{"formula": "AlPd2", "sg": "#62", "case": "r²SCAN geometry, b < a < c setting", "xc": "LAK", "specific Sharvin conductance, (001) plane [×10¹⁵ S/m²]": 0.647, "specific Sharvin conductance, (100) plane [×10¹⁵ S/m²]": 0.481, "specific Sharvin conductance, (010) plane [×10¹⁵ S/m²]": 0.622, "specific Sharvin conductance, (110) plane [×10¹⁵ S/m²]": 0.581, "specific Sharvin conductance, (101) plane [×10¹⁵ S/m²]": 0.525, "specific Sharvin conductance, (011) plane [×10¹⁵ S/m²]": 0.664}
{"formula": "an adlayer of dmbd on Ru(10-15)", "case": "1.35 nm² cell, dmbd: 2,3-dimethylbutadiene", "xc": "RPBE//rev-vdW-DF2", "remark": "not checked against measurements", "average chemisorption or physisorption energy per adsorbate at 0.7 per nm², negative if bound [eV]": -1.66, "average chemisorption or physisorption energy per adsorbate at 1.5 per nm², negative if bound [eV]": -1.51, "average chemisorption or physisorption energy per adsorbate at 2.2 per nm², negative if bound [eV]": -0.83, "average chemisorption or physisorption energy per adsorbate at 3.0 per nm², negative if bound [eV]": -0.45}